crystal; symmetry; method; result
BrCl5Cs2Pt; I4mm, tetragonal; r²SCAN+rVV10; distance to the next valence band 0.00 eV
Br4F2NpRb2; C2/m, monoclinic; r²SCAN+rVV10 shifted to the HSE06 gap; "refractive index at long wavelengths 1.73; electronic permittivity 2.99; refractive index at 589 nm 1.76; birefringence at long wavelengths 0.119; birefringence at 589 nm 0.138; Abbe number 32"
PdS4Sn; C2/m, monoclinic; r²SCAN+rVV10 shifted to the HSE06 gap; "refractive index at 589 nm (at 26° from c) 4.52; refractive index at 589 nm (along b) 4.85; refractive index at 589 nm (at 16° from a) 4.95"
AcCs3O8P2; P2_1/m, monoclinic; r²SCAN; energy of formation -2.80 eV per atom